Task: estimate the Tersoff (force field) result for wurtzite GaN (P63mc) (+1.2% uniaxial strain along [1-100]).
Answer: energy relative to the unstrained cell 1.343 meV/atom and uniaxial stress, positive in tension 3.163 GPa

Q: What does DFT (PBEsol) give for Mg₂SnS₃O (Cm, #8) (+3.6% shear strain between [001] and [010])?
A: The energy relative to the unstrained cell is 1.412 meV/atom and the shear stress is 0.591 GPa.

Task: estimate the r2SCAN meta-GGA result for scandium indium aluminum nitride (Sc₃In₃Al₂N₈) (P2/m, #10) (-3% uniaxial strain along [010]).
Answer: energy relative to the unstrained cell 11.46 meV/atom and uniaxial stress, positive in tension -11.31 GPa

Task: estimate the rVV10 result for Hf₃PtS₃Se₅ (P3m1, #156) (-2% biaxial strain in the (0001) plane).
Answer: energy relative to the unstrained cell 9.092 meV/atom and mean in-plane stress, positive in tension -3.117 GPa